Calculated properties

HSE06 hybrid DFT run on Si4C3Ge (P-43m) (remark: doubtful: the k-mesh, or the interpolation on it, may be too coarse) finished: DOS within ~0.2 eV of EF = 0.059 states/eV per atom